Calculated properties

| Crystal | Space group | Theory | Formation energy [eV/atom] |
|---|---|---|---|
| Ce₄PaS₁₀ | #87 | r²SCAN | -2.06 |
| Na₂AgSrBr₅ | #36 | r2SCAN+rVV10 | -1.63 |
| Ti₂VZn₂ | #12 | r²SCAN | -0.14 |
| Gd₃YAu₄ | #25 | r²SCAN | -0.90 |
| TlCdFe₂I₈ | #1 | r2SCAN+U+rVV10 | -0.42 |
| Ag3AuI8 | C2/m | r2SCAN+rVV10 | -0.14 |
| LaInAl | P-6m2 | r²SCAN | -0.59 |
| NaPb2RhO6 | R3 | r²SCAN | -1.15 |
| Na₃NiPd₂O₆ | #12 | r2SCAN+U | -1.23 |
| C₂₆H₁₀F₂N₄S₂ | #2 | r2SCAN+rVV10 | 0.08 |
| Rb2SmTmS4 | P2/m | r2SCAN+rVV10 | -2.16 |
| ScPd₉In₂ | #123 | r²SCAN | -0.61 |
| Nb₁₂ZnIn₃ | #47 | r²SCAN | -0.04 |
| Cs₂HfIBr₅ | #107 | r2SCAN+rVV10 | -1.84 |
| Ti2I3Cl3 | Pm | r2SCAN+U+rVV10 | -1.38 |
| niobium (Nb) | #70 | r²SCAN | 0.14 |
| Na₅Pr₄Si₄O₁₆F | #82 | r²SCAN | -3.12 |
| TaRh₉Sn₂ | #123 | r²SCAN | -0.41 |
| m = 8 monophosphate tungsten bronze W₄O₁₀(PO₄) | - | r2SCAN+U | -2.26 |
| Mg₂Mn₂Ta₂O₉ | #165 | r2SCAN+U | -2.90 |
| Ta₂Cr₂CoNi | #38 | r²SCAN | -0.06 |
| PbCuF₆ | #2 | r2SCAN+U | -2.02 |
| Sr₂PaNpO₆ | #14 | r2SCAN+U | -3.57 |
| ScMnCo₂C | #123 | r²SCAN | -0.13 |
| KLiTlI₃ | #11 | r2SCAN+rVV10 | -1.22 |
| KInGa₂I₄ | #10 | r2SCAN+rVV10 | -0.66 |
| VTeSe | #12 | r2SCAN+rVV10 | -0.68 |
| CaMgCuGa | #12 | r²SCAN | -0.23 |
| C₃₂H₂₈N₆NiO₄ | #2 | r2SCAN+rVV10 | -0.05 |
| C₁₀H₁₆Cl₂N₄O₈ | #2 | r2SCAN+rVV10 | -0.17 |
| Tl₄SeClF | #11 | r2SCAN+rVV10 | -1.02 |
| In₂GaI₈ | #12 | r2SCAN+rVV10 | -0.50 |